Relaxed structures from a DFT study of P on Se's site next to a vacancy of Se in WSe2 (P63/mmc); 2H polytype, at the measured lattice

They can include metastable forms, forms that only their symmetry keeps from distorting, and reference structures, such as a clean host or a free molecule. Many lattices were held, and may come from another functional. Learned potentials proposed many of the starting structures, and made any amorphous part.

A supercell with the defect (1 P, 46 Se and 24 W atoms, charge -1), relaxed in r2SCAN:
71
Lattice="-9.846 5.6846 0 -9.846 -5.6846 0 3.282 0 12.96" pbc="T T T"
Se -9.84 3.782 1.55
Se -8.195 -4.738 1.557
Se -13.121 -1.894 1.558
Se -9.841 -1.896 1.556
Se -6.554 -1.9 1.559
Se -3.275 -1.905 1.561
Se -14.753 0.949 1.563
Se -8.204 0.949 1.55
Se -4.915 0.942 1.557
Se -1.634 0.942 1.557
Se -11.484 0.95 1.555
Se -6.555 3.789 1.557
W -9.837 -3.792 3.223
W -6.553 -3.792 3.227
W -4.913 -0.951 3.227
W -1.631 -0.952 3.223
W -14.758 -0.948 3.227
W -11.478 -0.947 3.225
W -8.195 -0.948 3.221
W -13.117 1.893 3.236
W -9.839 1.893 3.223
W -6.556 1.892 3.221
W -3.272 1.894 3.223
W -8.197 4.734 3.222
Se -8.198 -4.742 4.892
Se -13.118 -1.899 4.893
Se -9.836 -1.897 4.89
Se -6.557 -1.897 4.893
Se -3.272 -1.894 4.897
Se -14.763 0.945 4.899
Se -11.476 0.942 4.896
Se -8.196 0.944 4.887
Se -4.915 0.947 4.891
Se -1.632 0.944 4.891
Se -9.836 3.789 4.889
Se -6.556 3.786 4.89
Se -9.848 1.898 7.925
Se -6.583 1.878 8.02
Se -9.854 -3.783 8.093
Se -6.574 -3.788 8.097
Se -14.77 -0.947 8.083
Se -11.492 -0.916 8.071
Se -8.198 -0.924 8.071
Se -4.934 -0.948 8.089
Se -1.625 -0.947 8.074
Se -13.117 1.879 8.066
Se -3.288 1.9 8.096
Se -8.247 4.729 8.071
W -13.128 -1.878 9.749
W -9.853 -1.86 9.734
W -3.268 -1.909 9.73
W -14.767 0.947 9.749
W -11.392 1.023 9.675
W -8.272 1.031 9.673
W -4.974 0.962 9.747
W -9.863 3.661 9.68
W -6.598 3.747 9.715
W -8.224 -4.744 9.754
W -6.575 -1.887 9.754
W -1.643 0.942 9.755
P -6.667 1.897 11.265
Se -9.854 -3.767 11.411
Se -6.569 -3.793 11.416
Se -14.805 -0.972 11.396
Se -1.598 -1.026 11.383
Se -11.451 -0.852 11.381
Se -4.922 -0.936 11.405
Se -8.243 -0.833 11.374
Se -13.045 1.892 11.388
Se -3.309 1.897 11.411
Se -8.254 4.637 11.375

A supercell with the defect (1 P, 46 Se and 24 W atoms, charge -1), relaxed in HSE06:
71
Lattice="-9.846 5.6846 0 -9.846 -5.6846 0 3.282 0 12.96" pbc="T T T"
Se -8.194 -4.738 1.569
Se -13.119 -1.893 1.57
Se -9.839 -1.895 1.568
Se -6.553 -1.898 1.568
Se -3.273 -1.903 1.573
Se -14.753 0.95 1.573
Se -8.202 0.95 1.562
Se -4.913 0.944 1.569
Se -1.634 0.943 1.568
Se -11.482 0.951 1.566
Se -9.839 3.784 1.563
Se -6.555 3.79 1.567
W -9.836 -3.791 3.222
W -6.552 -3.791 3.225
W -1.63 -0.95 3.223
W -14.758 -0.946 3.225
W -11.477 -0.945 3.224
W -8.194 -0.947 3.22
W -4.912 -0.949 3.225
W -13.117 1.893 3.233
W -9.838 1.894 3.222
W -6.555 1.894 3.22
W -3.271 1.895 3.223
W -8.196 4.735 3.221
Se -8.196 -4.74 4.877
Se -13.117 -1.896 4.879
Se -9.835 -1.896 4.876
Se -6.556 -1.895 4.879
Se -3.272 -1.893 4.882
Se -14.762 0.946 4.885
Se -11.475 0.945 4.882
Se -8.195 0.946 4.874
Se -4.914 0.948 4.877
Se -1.631 0.946 4.878
Se -9.836 3.789 4.877
Se -6.555 3.788 4.877
Se -9.849 1.897 7.946
Se -6.587 1.875 8.033
Se -9.854 -3.784 8.107
Se -6.576 -3.789 8.11
Se -4.935 -0.95 8.102
Se -14.771 -0.948 8.095
Se -11.494 -0.916 8.083
Se -8.198 -0.923 8.084
Se -1.624 -0.949 8.086
Se -13.117 1.877 8.078
Se -3.289 1.9 8.108
Se -8.251 4.727 8.083
W -13.129 -1.879 9.748
W -9.855 -1.86 9.734
W -3.268 -1.91 9.729
W -14.768 0.945 9.749
W -11.397 1.019 9.678
W -8.271 1.027 9.676
W -4.973 0.959 9.744
W -9.864 3.665 9.683
W -6.599 3.747 9.713
W -8.224 -4.746 9.754
W -6.575 -1.887 9.755
W -1.644 0.94 9.755
P -6.664 1.897 11.261
Se -9.855 -3.768 11.398
Se -6.57 -3.794 11.403
Se -14.808 -0.974 11.384
Se -1.601 -1.025 11.372
Se -11.454 -0.857 11.37
Se -4.922 -0.937 11.393
Se -8.243 -0.838 11.363
Se -13.049 1.891 11.376
Se -3.311 1.895 11.396
Se -8.251 4.638 11.365

A supercell with the defect (1 P, 46 Se and 24 W atoms, charge -1), relaxed in PBEsol:
71
Lattice="-9.846 5.6846 0 -9.846 -5.6846 0 3.282 0 12.96" pbc="T T T"
Se -8.203 0.949 1.545
Se -9.839 3.781 1.545
Se -8.194 -4.739 1.553
Se -13.119 -1.892 1.554
Se -9.839 -1.896 1.551
Se -6.552 -1.9 1.553
Se -3.273 -1.904 1.559
Se -14.753 0.948 1.561
Se -11.481 0.95 1.554
Se -4.913 0.942 1.552
Se -1.633 0.942 1.552
Se -6.553 3.789 1.552
W -9.835 -3.792 3.222
W -6.551 -3.792 3.227
W -4.911 -0.95 3.226
W -1.628 -0.951 3.224
W -14.757 -0.948 3.227
W -11.476 -0.946 3.226
W -8.193 -0.947 3.219
W -13.115 1.893 3.237
W -9.836 1.894 3.224
W -6.554 1.892 3.22
W -3.27 1.895 3.222
W -8.196 4.734 3.221
Se -8.197 -4.742 4.893
Se -13.117 -1.899 4.896
Se -9.833 -1.897 4.893
Se -6.556 -1.896 4.896
Se -3.271 -1.893 4.9
Se -14.762 0.944 4.902
Se -11.473 0.944 4.901
Se -8.194 0.944 4.891
Se -4.913 0.948 4.893
Se -1.63 0.945 4.894
Se -9.834 3.789 4.894
Se -6.555 3.785 4.893
Se -9.849 1.897 7.931
Se -6.584 1.875 8.018
Se -9.856 -3.782 8.091
Se -6.577 -3.788 8.092
Se -14.773 -0.947 8.08
Se -11.495 -0.918 8.066
Se -8.198 -0.923 8.069
Se -4.935 -0.949 8.087
Se -1.626 -0.945 8.071
Se -13.119 1.878 8.061
Se -3.291 1.898 8.092
Se -8.251 4.731 8.067
W -13.129 -1.882 9.748
W -9.855 -1.859 9.733
W -3.268 -1.911 9.73
W -14.769 0.95 9.748
W -11.402 1.018 9.676
W -8.268 1.027 9.676
W -4.972 0.961 9.747
W -9.865 3.67 9.682
W -6.602 3.748 9.712
W -8.224 -4.745 9.754
W -6.578 -1.889 9.755
W -1.648 0.943 9.756
P -6.662 1.897 11.273
Se -9.856 -3.764 11.413
Se -6.57 -3.794 11.42
Se -14.81 -0.974 11.396
Se -1.601 -1.02 11.387
Se -11.458 -0.856 11.384
Se -4.921 -0.938 11.408
Se -8.241 -0.836 11.378
Se -13.052 1.891 11.391
Se -3.312 1.897 11.415
Se -8.252 4.642 11.378

A supercell with the defect (1 P, 46 Se and 24 W atoms, charge -1), relaxed in RPBE:
71
Lattice="-9.846 5.6846 0 -9.846 -5.6846 0 3.282 0 12.96" pbc="T T T"
Se -8.191 -4.739 1.53
Se -13.117 -1.893 1.531
Se -9.838 -1.896 1.53
Se -6.55 -1.9 1.532
Se -3.272 -1.907 1.532
Se -14.751 0.949 1.535
Se -8.201 0.949 1.522
Se -4.913 0.942 1.531
Se -1.631 0.941 1.53
Se -11.481 0.951 1.524
Se -9.838 3.781 1.523
Se -6.551 3.789 1.53
W -9.833 -3.793 3.22
W -6.549 -3.792 3.225
W -4.908 -0.952 3.223
W -1.629 -0.952 3.221
W -14.754 -0.947 3.224
W -11.475 -0.946 3.222
W -8.192 -0.948 3.217
W -13.114 1.892 3.232
W -9.836 1.893 3.219
W -6.553 1.892 3.218
W -3.269 1.894 3.221
W -8.194 4.734 3.219
Se -8.196 -4.742 4.913
Se -13.116 -1.899 4.915
Se -9.834 -1.897 4.91
Se -6.554 -1.896 4.914
Se -3.27 -1.895 4.919
Se -14.76 0.945 4.921
Se -11.474 0.943 4.916
Se -8.194 0.944 4.908
Se -4.912 0.946 4.911
Se -1.63 0.944 4.912
Se -9.834 3.789 4.91
Se -6.553 3.787 4.911
Se -9.851 1.898 7.903
Se -11.496 -0.918 8.049
Se -13.122 1.88 8.046
Se -6.585 1.877 8.002
Se -9.856 -3.783 8.074
Se -6.578 -3.789 8.078
Se -14.774 -0.946 8.065
Se -8.2 -0.924 8.052
Se -4.937 -0.948 8.07
Se -1.629 -0.945 8.055
Se -3.291 1.899 8.076
Se -8.25 4.73 8.051
W -9.856 -1.86 9.738
W -3.272 -1.909 9.735
W -11.396 1.021 9.677
W -8.276 1.03 9.677
W -9.866 3.663 9.682
W -6.603 3.748 9.719
W -8.226 -4.746 9.76
W -13.129 -1.88 9.752
W -6.58 -1.888 9.759
W -14.769 0.949 9.754
W -1.648 0.942 9.76
W -4.975 0.962 9.751
P -6.669 1.896 11.293
Se -9.858 -3.765 11.438
Se -6.572 -3.793 11.444
Se -14.809 -0.974 11.421
Se -1.598 -1.026 11.411
Se -11.455 -0.851 11.408
Se -4.925 -0.935 11.433
Se -8.246 -0.829 11.402
Se -13.045 1.891 11.415
Se -3.312 1.897 11.438
Se -8.257 4.635 11.404
